Crystal  Symmetry  System  Theory  Remark  Result
amorphous InGaZnO4 with 6.9×10¹⁴ OH/cm²  -  reaction O-Hf(NMe2)3* + H2O → O-Hf(NMe2)2(OH)* + HNMe2 (co-reactant's ligand exchange; following O-H* + Hf(NMe2)4 → O-Hf(NMe2)3* + HNMe2; the grafted Hf is bonded to one O and one OH of the surface), A = 1.16 nm² per surface cell  r²SCAN+rVV10  one patch of a glass that a learned potential made; other bonds change too; the saddle covers only a later part of the step  Bader charge of the reacting Hf atom at the transition state 2.59 e; Bader charge of the reacting N atom at the transition state -1.12 e
amorphous SiO2 with 4.1 OH per 100 Å² of surface  -  reaction O-H* + Ru(EtCp)2 → O-Ru(EtCp)* + EtCpH (Ru(EtCp)2 = bis(ethylcyclopentadienyl)ruthenium) at a full inhibitor layer of butyltrihydroxysilane (bound by Si(nBu)(OH)3 + H* → SiC4H11O2* + H2O; 2.8 per nm²), 10 Pa gas pressure, 1.45 nm² cell  transition-state theory on rev-vdW-DF2//r²SCAN+rVV10  not checked against measurements; from a constrained structure, not a true saddle; one patch of a glass that a learned potential made; the slab has a lower form; with estimated vibrations  log10 of the net rate per site in s⁻¹, ignoring competing reactions (150 °C) -31.9; log10 of the net rate per site in s⁻¹, ignoring competing reactions (250 °C) -26.4; log10 of the net rate per site in s⁻¹, ignoring competing reactions (350 °C) -22.7
wurtzite AlN  P63mc  B on N's site, charge +4, B relaxed off the site, like an interstitial beside a vacancy, no free-carrier scattering, 1e20 defects/cm³, 300 K, relaxation-time approximation  PBEsol (partly with r²SCAN force constants) + T-matrix and Boltzmann transport  the same calculation in r2SCAN missed its lab check on dopants that give free carriers; the defect's scattering is probably a little low  phonon frequency (below which 50% of the heat is carried) 2.6 THz; phonon mean free path (below which 50% of the heat is carried) 660 nm
4H-SiC  -  Fe interstitial, spin magnetic moments of 1 and 0 μB in charge states -1 and -2, respectively  HISS  this method missed its lab check  transition level above valence band (-1/-2) 3.51 eV; transition level below conduction band (-1/-2) 0.17 eV
the reaction Mo(NH)F3* → Mo(HF)NF2* on Mo/N-terminated β-Mo2N(001)  -  -  harmonic transition-state theory on rev-vdW-DF2  this method missed its lab check on barriers  log10 of the forward rate constant in s⁻¹ (200 °C) -8.0; log10 of the forward rate constant in s⁻¹ (300 °C) -4.2; log10 of the forward rate constant in s⁻¹ (400 °C) -1.6; log10 of the backward rate constant in s⁻¹ (300 °C) 10.3
adsorbed Mo(PF2)2(PF3)3 on Mo(110)  -  -  rev-vdW-DF2  a bond is so stretched that an adsorbate may be little more than its pieces; some starts fell apart, so it may be short-lived  net Bader charge on the adsorbate -1.74 e; work function change on adsorption (one adsorbate per 1.75 nm²) 0.57 eV; highest harmonic wavenumber of the adsorbate 845 cm-1
Ta2N  P-31m, no. 162  Au interstitial  r²SCAN  -  Bader charge of Au -1.56 e; magnetic moment of Au 0.0 μB; relaxation volume 23.3 Å³; shortest Au-Ta distance 2.36 Å; shortest Au-N distance 2.93 Å
sinoite (Si2N2O)  -  complex formed by a substitutional F impurity at the O site and a substitutional B impurity at the Si site, charge 0, atom: F with 1 Si at 1.61 Å, part of the defect  r²SCAN ΔSCF  such values missed their lab check, which had only other elements  core-level F 1s binding-energy shift (relative to F on O's site at charge +1) -2.86 eV; initial-state part of the F 1s shift (relative to F on O's site at charge +1) -3.13 eV; final-state (screening) part of the F 1s shift (relative to F on O's site at charge +1) 0.27 eV